DFT results

When Ca3GaAlSi2 [Imm2] is calculated with r2SCAN, the CIE L* is 72, the a* coordinate in CIELAB color space is -1, the b* is -1 and the CIELAB chroma C* is 2.